Li3Cu(SO4)2·2H2O [P1] by r2SCAN meta-GGA => volume 10.4 Å³ per atom
BaAl2C2 [Amm2] by r2SCAN meta-GGA => volume 16.3 Å³ per atom
Li3La3W2O12 [Ia-3d] by r2SCAN meta-GGA => volume 12.6 Å³ per atom
Co2RhIr [R3m] by r2SCAN meta-GGA => volume 12.6 Å³ per atom
LiCd11Zn11BO24 [P1, triclinic] by B3LYP => volume 13.8 Å³ per atom
Rb2Zn2ThSe3S2 [Cmcm, orthorhombic] by r2SCAN meta-GGA => volume 29.2 Å³ per atom
In4TiRu(BO3)6 [P-1, triclinic] by r2SCAN meta-GGA => volume 10.1 Å³ per atom
RbTaSe2 [P63/mmc] by r²SCAN+rVV10 => volume 23.4 Å³ per atom
BaScHfAsSe3 [Pnma, orthorhombic] by r2SCAN meta-GGA => volume 25.8 Å³ per atom
RbCa2Th2Ti4VO16 [C2/c, monoclinic] by r2SCAN meta-GGA => volume 12.8 Å³ per atom
WAs6O12 [R-3, rhombohedral] by r2SCAN meta-GGA => volume 15.4 Å³ per atom
NiGa16Sn7O40 [P1, triclinic] by r²SCANh => volume 11.7 Å³ per atom
RbKF2 [P6_3/mmc, hexagonal] by r²SCAN+rVV10 => volume 19.9 Å³ per atom
In2N [P-3m1, trigonal] by r²SCAN+rVV10 => volume 19.6 Å³ per atom
PtZn3 [Pmmn] by r2SCAN meta-GGA => volume 14.0 Å³ per atom
Ti4Nb2AgHg [Pmmm, orthorhombic] by r²SCAN+rVV10 => volume 17.2 Å³ per atom